Calculated properties

According to HSE06, Co3Tl2O8 in C2/m, #12 has a magnetic moment of 0.08 Bohr magnetons per atom.
According to HSE06, Fe3CuSb4Te4 in Pm, #6 (remark: not the ground state) has a magnetic moment of 0.75 Bohr magnetons per atom.
At the r²SCAN level, a (110)-oriented EuTiO3Cl surface in C2/m, #12 (d_slab = 10.7 Å) shows a magnetic moment of 1.00 Bohr magnetons per atom.
At the PBEsol level, MnBe3Se4 in P-43m (remark: not the ground state) shows a magnetic moment of 0.62 Bohr magnetons per atom.
According to WC, half-Heusler TmPtSb has a magnetic moment of 0.52 Bohr magnetons per atom.
According to r²SCAN, a (100)-oriented MnCoNi2 surface in I4/mmm, #139 (d_slab = 5.2 Å) has a magnetic moment of 1.80 Bohr magnetons per atom.
According to PBEsol, a (100)-oriented slab of CaZnGa3 (approx. thickness 8 Å, Eu instead of the outermost Ca) has a magnetic moment of 0.71 Bohr magnetons per atom.
At the r²SCAN level, a (010)-oriented LiVTiSe4 surface in Cm, #8 (d_slab = 5.2 Å) shows a magnetic moment of 0.15 Bohr magnetons per atom.
At the HSE06 level, a (001)-oriented RbTiSe2 surface in C2/c, #15 (d_slab = 8.3 Å) shows a magnetic moment of 0.25 Bohr magnetons per atom.
According to LDA, Fe2NiP in I-4 has a magnetic moment of 0.93 Bohr magnetons per atom.
At the r²SCAN level, a (11-20)-oriented Co3Cu4 surface in R3m, #160 (d_slab = 3.7 Å) shows a magnetic moment of 0.82 Bohr magnetons per atom.
At the PBEsol level, the (010) surface of orthorhombic MnNiGe in Pnma (5.4 Å film) shows a magnetic moment of 1.30 Bohr magnetons per atom.
At the HSE06 level, the (001) surface of Ir6NiGa5 in Immm (19.1 Å film) shows a magnetic moment of 0.16 Bohr magnetons per atom.
According to PBEsol+SOC, westerveldite (iron arsenide) (remark: not the ground state) has a magnetic moment of 0.23 Bohr magnetons per atom.
At the LDA level, a (100)-oriented iridium tetrafluoride surface in Fdd2, #43 (d_slab = 14.0 Å) (remark: doubtful: the smearing may have much effect on the result) shows a magnetic moment of 0.31 Bohr magnetons per atom.
At the PBEsol level, a (100)-oriented MnNiP surface in P4/nmm, #129 (d_slab = 8.4 Å) shows a magnetic moment of 0.81 Bohr magnetons per atom.
At the WC level, a (11-20)-oriented CsMnVCl6 surface in P312, #149 (d_slab = 6.3 Å) shows a magnetic moment of 0.78 Bohr magnetons per atom.
According to mBEEF, a (100)-oriented Cu2Ge3O8 surface in C2/m, #12 (d_slab = 14.4 Å) (remark: not the ground state) has a magnetic moment of 0.15 Bohr magnetons per atom.
According to r²SCAN, a (010)-oriented slab of CoPt3Ni3 (thickness ≈ 7 Å, indices referred to the ordered cell, Pd substituted for the outermost Pt) has a magnetic moment of 0.79 Bohr magnetons per atom.
According to PBEsol, a (001)-oriented CoNi surface in C2/m, #12 (d_slab = 3.8 Å) has a magnetic moment of 1.26 Bohr magnetons per atom.
According to LDA, a (100)-oriented FeCo3 surface in I4/mmm, #139 (d_slab = 8.7 Å) has a magnetic moment of 1.84 Bohr magnetons per atom.
According to PBEsol+SOC, plutonium(III) oxysulfide in P-3m1, #164 has a magnetic moment of 1.85 Bohr magnetons per atom.
At the r²SCAN level, the (10-10) surface of Sc3RuCo2Sn3 in P-62m (19.2 Å film) shows a magnetic moment of 0.04 Bohr magnetons per atom.
At the optB88-vdW level, Cr2Ga2Se3S3 in Cm shows a magnetic moment of 0.60 Bohr magnetons per atom.
According to AM05, CoCu3 in P-6m2, #187 has a magnetic moment of 0.37 Bohr magnetons per atom.
At the HSE06 level, a (001)-oriented Fe4PdNi7 surface in P-1, #2 (d_slab = 18.4 Å) shows a magnetic moment of 1.59 Bohr magnetons per atom.
According to HSE06, a freestanding sheet of MnTa2F12 in P-1, #2 (1-layer-thick film) has a magnetic moment of 0.33 Bohr magnetons per atom.
At the r2SCAN+D3(BJ) level, a sheet of HfTaV2S8 in P2/m (1 layer) shows a magnetic moment of 0.24 Bohr magnetons per atom.
At the PBEsol level, a (10-10)-oriented slab of Fe3Sn (approx. thickness 9 Å, Ge instead of the outermost Sn) shows a magnetic moment of 1.67 Bohr magnetons per atom.
According to r2SCAN+rVV10, La2ZnCrO6 in R-3, #148 has a magnetic moment of 0.20 Bohr magnetons per atom.
At the r²SCAN level, a (110)-oriented CrMoAs2 surface in Pmc21, #26 (d_slab = 14.5 Å) (remark: doubtful) shows a magnetic moment of 0.49 Bohr magnetons per atom.
According to AM05, Cs2RuCl4Br2 in I4/mmm, #139 has a magnetic moment of 0.22 Bohr magnetons per atom.